First-principles data

crystal  symmetry  method  density [g/cm³]  energy relative to the most stable decomposition products [meV/atom]
Co2GaF7  P2_1/c, #14  r²SCAN+U  4.63  27